Those unreacted O-H bonds that were held in place (4 per cell) around the step Ge-O-H* + Hf(NMe2)4 → Ge-O-Hf(NMe2)3* + HNMe2 (earlier: GeCl4 binds at O-H and loses Cl as HCl, then H2O replaces the grafted group's Cl with OH, releasing HCl (three times)) on α-cristobalite SiO2(101) with 4.9 single silanols per nm² (1.6 nm² cell) was studied in finite-field PBEsol (remark: not checked against measurements; each bond is taken as a local mode), where its total IR intensity of their stretching modes before the reaction step (electric field normal to the surface) equals 33 km/mol.
Within finite-field PBEsol, those unreacted Ge-H bonds that were held in place (7 per cell) around the step Ge-H* + HfCl4 → Ge-Cl* + HfHCl3 on H-passivated Ge(100)-2×1 surface made up of H–Ge–Ge–H dimers (1.3 nm² cell) (remark: not checked against measurements; the product may have lower forms; each bond is taken as a local mode) is found to have a total infrared stretching intensity after the reaction step, polarised perpendicular to the surface of 132 km/mol.